Formula & Case & Functional & Remark & Result \\
\hline
bare tetragonal SrTiO3(001), TiO2-ended & ordered monolayer of the alcohol C8H18O (R-OH → RO* + H*, R = octyl, H* on a surface anion), 3.3 molecules per nm², 1 per cell & BEEF-vdW on rev-vdW-DF2 geometries & this kind of calculation missed its lab check; such changes were mostly too negative & work function change upon coating (vacuum level shift, no band bending) -0.62 eV \\
bare Ag(111) & ordered monolayer of the thiol C11H25NS (R-SH → RS* + ½ H2, R = 11-aminoundecyl), 5.56 molecules per nm², 2 per cell & BEEF-vdW on rev-vdW-DF2 geometries & this kind of calculation missed its lab check; without the metal adatoms that real thiolates bind; such changes were mostly too negative & work function change upon coating -1.01 eV \\
clean Au(111) & ordered monolayer of the carboxylic acid C12H25NO2 (R-COOH → RCOO* + ½ H2, R = 11-aminoundecyl), molecular coverage 4.58 nm⁻², 1 per periodic cell & BEEF-vdW on rev-vdW-DF2 geometries & this kind of calculation missed its lab check; such changes were mostly too negative; without the herringbone reconstruction & work function change upon coating -0.59 eV \\
bare Rh(111) & ordered monolayer of the carboxylic acid C5H10O2 (R-COOH → RCOO* + ½ H2, R = butyl), 5.36 molecules per nm², 1 per cell & BEEF-vdW on rev-vdW-DF2 geometries & this kind of calculation missed its lab check; such changes were mostly too negative & work function change upon coating -1.53 eV \\
clean wz-ZnO(10-10) surface & ordered monolayer of the carboxylic acid C9H18O2 (R-COOH → RCOO* + H*, R = octyl, H* on a surface anion), molecular coverage 4.47 nm⁻², 3 per periodic cell & r²SCAN+rVV10 on rev-vdW-DF2 geometries & this kind of calculation missed its lab check; such changes were mostly too negative & work function change upon coating (vacuum level shift, no band bending) -0.60 eV \\
hydroxylated α-Al2O3(0001), with 15.3 bridging OH per nm² & ordered monolayer of the aminosilane C15H33NSi (O-H* + R-SiMe2(NMe2) → O-SiMe2R* + HNMe2, R = undec-10-enyl), 2.56 molecules per nm², 2 per cell & optB88-vdW on rev-vdW-DF2 geometries & this kind of calculation missed its lab check; such changes were mostly too negative & work function change upon coating (vacuum level shift, no band bending) 0.42 eV \\
bare β-Ga2O3(010) & ordered monolayer of C6H6O (R-OH → RO* + H*, R = phenyl, H* on a surface anion), 2.91 molecules per nm², 2 per cell & rev-vdW-DF2 & this kind of calculation missed its lab check; such changes were mostly too negative & work function change upon coating (vacuum level shift, no band bending) -1.00 eV \\
uncovered (110) surface of TiO2 with the rutile structure & ordered monolayer of the phosphonic acid C2H7O3P (R-PO(OH)2 → RPO3H* + H*, R = ethyl, H* on a surface anion), molecular coverage 5.23 nm⁻², 2 per periodic cell & r²SCAN+rVV10 on rev-vdW-DF2 geometries & this kind of calculation missed its lab check; sensitive to the slab's thickness; such changes were mostly too negative; not every molecule is bonded to the surface; a proton has passed between the heads, so the equation gives their average form & work function change upon coating (vacuum level shift, no band bending) -0.87 eV \\
bare Pt(111) & ordered monolayer of the phosphonic acid C7H9O3P (R-PO(OH)2 → RPO3H* + ½ H2, R = benzyl), 5 molecules per nm², 2 per cell & BEEF-vdW on rev-vdW-DF2 geometries & this kind of calculation missed its lab check; such changes were mostly too negative & work function change upon coating -1.73 eV \\